compound & symmetry & system & method & remark & result & measured \\
\hline
NiSi & Pmmn & - & PBEsol & - & DOS within ~0.2 eV of E$_{F}$ 0.276 states/eV per atom; Fermi-surface average of v$_{F}$ 5.912 10⁵ m/s & - \\
VW$_{4}$N$_{5}$ & P$\bar{6}$m2, hexagonal & - & PBEsol & - & DOS within ~0.2 eV of E$_{F}$ 0.455 states/eV per atom & - \\
AgZnN & P6$_{3}$/mmc, hexagonal & - & PBE+D3(BJ) & - & DOS within ~0.2 eV of E$_{F}$ 0.114 states/eV per atom & - \\
PtIr$_{3}$GeSi$_{3}$ & Pm, monoclinic & - & r2SCAN & - & DOS within ~0.2 eV of E$_{F}$ 0.236 states/eV per atom & - \\
MoVS$_{3}$Se & P3m1, trigonal & +0.75% [1$\bar{1}$00] uniaxial strain & PBE+D3(BJ) & - & DOS within ~0.2 eV of E$_{F}$ 0.235 states/eV per atom; spin polarisation in the vicinity of the Fermi level -32.88 %; maximum atom-resolved spin moment 0.733 Bohr magnetons; strain-induced change in total energy 0.487 meV per atom; σ (uniaxial, tension positive) 1.321 GPa & - \\
WMoC & I-4m2 & -0.8% uniaxial strain along [110] & PBEsol & - & DOS within ~0.2 eV of E$_{F}$ 0.411 states/eV per atom; strain-induced change in total energy 1.151 meV per atom; σ (uniaxial, tension positive) -3.724 GPa & - \\
HfTa3Al2C2 & P3m1 & - & PBE & - & DOS within ~0.2 eV of E$_{F}$ 0.333 states/eV per atom & - \\
MnMgSSe & - & sheet, on the lattice of MnFeSSe & PBEsol & - & DOS within ~0.2 eV of E$_{F}$ 0.569 states/eV per atom; spin polarisation in the vicinity of the Fermi level -31.37 %; maximum atom-resolved spin moment 3.454 Bohr magnetons & - \\
HfNbW2Mo2 & Imm2 & on the lattice of HfZrW2Mo2 & WC & - & DOS within ~0.2 eV of E$_{F}$ 0.574 states/eV per atom & - \\
HfCrN$_{2}$ & P$\bar{3}$m1, trigonal & - & AM05 & - & DOS within ~0.2 eV of E$_{F}$ 0.354 states/eV per atom; Fermi-surface average of v$_{F}$ 3.718 10⁵ m/s; spin polarisation in the vicinity of the Fermi level 26.60 %; maximum atom-resolved spin moment 2.332 Bohr magnetons & - \\
ordered Ta$_{0.25}$Nb$_{0.75}$C & Imm2, orthorhombic & constrained to the TaNb$_{3}$N$_{4}$ lattice & revPBE & - & DOS within ~0.2 eV of E$_{F}$ 0.765 states/eV per atom & - \\
CdSiAsCl & P3m1, trigonal & under 2 GPa pressure & LDA & doubtful & DOS within ~0.2 eV of E$_{F}$ 0.278 states/eV per atom & - \\
Ga$_{2}$SeTe$_{2}$ & R$\bar{3}$m, rhombohedral & - & LDA & - & DOS within ~0.2 eV of E$_{F}$ 0.446 states/eV per atom & - \\
RuNi$_{2}$Cu & R3m, rhombohedral & - & r2SCAN+rVV10 & - & DOS within ~0.2 eV of E$_{F}$ 1.071 states/eV per atom; Fermi-surface average of v$_{F}$ 3.223 10⁵ m/s; spin polarisation in the vicinity of the Fermi level -21.23 %; maximum atom-resolved spin moment 0.654 Bohr magnetons & - \\
In$_{2}$AlAsSb$_{2}$ & P3m1, trigonal & (0001)-plane biaxial strain: -1.6% & PBE & doubtful & DOS within ~0.2 eV of E$_{F}$ 0.051 states/eV per atom & - \\
CsCl-type LaZn & Pm-3m & -2% biaxial strain in the (111) plane & PBEsol & - & DOS within ~0.2 eV of E$_{F}$ 1.045 states/eV per atom; Fermi-surface average of v$_{F}$ 4.162 10⁵ m/s & - \\
AlBSb$_{2}$ & R3m, rhombohedral & (0001)-plane biaxial strain: +1.5% & r2SCAN & doubtful: the average over energy may be far from the value at the Fermi level itself, and can even change the other way & DOS within ~0.2 eV of E$_{F}$ 0.022 states/eV per atom & - \\
Ba$_{2}$Ag$_{2}$CSe & P$\bar{6}$m2, hexagonal & under 1 GPa pressure & PBE & doubtful & DOS within ~0.2 eV of E$_{F}$ 0.100 states/eV per atom & - \\
TaVRe & Imma & +1% uniaxial strain along [001] & PBEsol & - & DOS within ~0.2 eV of E$_{F}$ 0.909 states/eV per atom; strain-induced change in total energy 0.928 meV per atom; σ (uniaxial, tension positive) 1.806 GPa & - \\
CuCdGaO$_{3}$ & P3m1, trigonal & under 8 GPa pressure & LDA & - & DOS within ~0.2 eV of E$_{F}$ 0.619 states/eV per atom & - \\
Ir2Cu3Al3 & P-6m2 & at 2 GPa & PBE & - & DOS within ~0.2 eV of E$_{F}$ 0.409 states/eV per atom & - \\
tetragonal Sr₂HfRuO₆ & P4/mmm, #123 & - & LDA & - & DOS within ~0.2 eV of E$_{F}$ 0.427 states/eV per atom; maximum atom-resolved spin moment 0.000 Bohr magnetons & - \\
In3CuSn & Cm & - & PBE & doubtful: the k-mesh, or the interpolation on it, may be too coarse & DOS within ~0.2 eV of E$_{F}$ 0.375 states/eV per atom & - \\
TiPdZn$_{2}$ & P4/mmm, tetragonal & (100)-plane biaxial strain: +0.8% & PBEsol & - & DOS within ~0.2 eV of E$_{F}$ 0.822 states/eV per atom; Fermi-surface average of v$_{F}$ 3.465 10⁵ m/s; strain-induced change in total energy 0.432 meV per atom; mean in-plane stress (negative in compression) 0.605 GPa & - \\
RuCo2Si6 & P-3m1 & - & TPSS & - & DOS within ~0.2 eV of E$_{F}$ 0.344 states/eV per atom & - \\
ReSTe & R3m, rhombohedral & - & rev-vdW-DF2 & - & DOS within ~0.2 eV of E$_{F}$ 0.849 states/eV per atom; Fermi-surface average of v$_{F}$ 2.755 10⁵ m/s & - \\
L12 Ni$_{3}$Mn & - & - & LDA & - & DOS within ~0.2 eV of E$_{F}$ 1.301 states/eV per atom; Fermi-surface average of v$_{F}$ 2.168 10⁵ m/s; spin polarisation in the vicinity of the Fermi level 24.27 %; maximum atom-resolved spin moment 2.703 Bohr magnetons & ordered moment 3.2 μB (for Mn, ordered alloy) \\
ordered Zr$_{0.5}$Hf$_{0.5}$TaN$_{2}$ & Cmmm, orthorhombic & under 3 GPa pressure & PW91 & - & DOS within ~0.2 eV of E$_{F}$ 0.379 states/eV per atom & - \\
BaNiSTe & Pmm2, orthorhombic & - & LDA & doubtful: the average over energy may be far from the value at the Fermi level itself, and can even change the other way & DOS within ~0.2 eV of E$_{F}$ 0.600 states/eV per atom & - \\
MgZrAs$_{2}$ & R$\bar{3}$m, rhombohedral & - & PBEsol & - & DOS within ~0.2 eV of E$_{F}$ 0.211 states/eV per atom; Fermi-surface average of v$_{F}$ 6.264 10⁵ m/s & - \\
gamma TiAl & - & under 3 GPa pressure & PBE & - & DOS within ~0.2 eV of E$_{F}$ 0.900 states/eV per atom; Fermi-surface average of v$_{F}$ 3.689 10⁵ m/s; direction-averaged ω$_{p}$ 4.887 eV; ħω_p,ab 5.056 eV; free-carrier plasma energy in the c direction 4.530 eV; orientationally averaged ρλ figure of merit 8.761 10⁻¹⁶ Ω m² & - \\
rock-salt VN & - & constrained to the TiN lattice & LDA & - & DOS within ~0.2 eV of E$_{F}$ 0.928 states/eV per atom; Fermi-surface average of v$_{F}$ 4.058 10⁵ m/s; maximum atom-resolved spin moment 0.000 Bohr magnetons & - \\